Formula & Space group & Method & Result \\
\hline
ScZrRuZn & F-43m & DFT-r2SCAN & optical reflectivity R at 450 nm 45 %; optical reflectivity R at 550 nm 50 %; optical reflectivity R at 633 nm 48 %; optical reflectivity R at 650 nm 49 % \\
Sr3WO5Cl2 & Cmcm & DFT-HSE06 & calculated electronic band gap 5.1 eV \\
YMoO3 & Pnma & DFT-HSE06 & calculated minimum direct band gap 2.86 eV \\
FePuGeH₂ & Cmcm, no. 63 & DFT-r2SCAN & E_f -0.4 eV atom⁻¹ \\
MgCo6AsP3 & P-6m2 & DFT-r2SCAN & net magnetic moment μ 0.0 μB per atom \\
IrZr₃N & Cmcm, no. 63 & DFT-r2SCAN & bulk modulus B 184 GPa \\
Nb₃Zr₄ & P2₁/m, no. 11 & DFT-r2SCAN & density of states at the Fermi level 1.34 per eV per atom \\
PaCo₃Na₄O₈ & C2/m, no. 12 & r2SCAN+U shifted to the HSE06 gap & refractive index (589 nm, 18° from c) 1.90; refractive index n along [010] at λ = 589 nm 2.06; n (λ = 589 nm, E at 16° to a) 2.45 \\
Ir₃Mo₂V & Pmmm, no. 47 & DFT-r2SCAN & density of states at the Fermi level 0.69 per eV per atom \\
Gd₆SeO₁₂ & R-3, no. 148 & DFT-r2SCAN & effective mass of electrons in the (001) plane 0.94 m_e; electron effective mass m_e* along the c direction 1.5 m_e \\
Eu₃Se₂O₆Cl₂ & C2, no. 5 & DFT-r2SCAN & CBM effective mass 1.60 m_e \\
YbCs₂P₂O₇ & Cm, no. 8 & DFT-r2SCAN & distance between the nearest phosphorus and oxygen atoms 1.51 Å; distance between the nearest ytterbium and oxygen atoms 2.35 Å; distance between the nearest cesium and oxygen atoms 3.05 Å \\
CaLiCs₂Br₅ & Cmc2₁, no. 36 & r2SCAN+rVV10 & n-type DOS effective mass 1.6 m_e; conduction band effective density of states N_c at room temperature 5e+19 cm^-3; energy separation between the two lowest conduction bands 0.00 eV; m_h 5.1 m_e; m_h* (DOS) 6.2 m_e; N_v at room temperature 3.8e+20 cm^-3 \\
C14H13N3O & P21 & r2SCAN+rVV10 & 2p-projected electron count per C site in the occupied bands 2.8; centroid of the occupied C 2p PDOS (E_VBM = 0) -4.96 eV; 1s-projected electron count per H site in the occupied bands 0.7; centroid of the occupied H 1s PDOS (E_VBM = 0) -5.58 eV; 2p-projected electron count per O site in the occupied bands 4.1; centroid of the occupied O 2p PDOS (E_VBM = 0) -4.70 eV \\
Cu₃Ir₂La₃ & Cmcm, no. 63 & DFT-r2SCAN & 3d-projected electron count per Cu site in the occupied bands 9.7; band center ε_3d − E_F of occupied Cu states -3.07 eV \\
TlBSe₃ & Cc, no. 9 & DFT-HSE06 & calculated electronic band gap 1.7 eV \\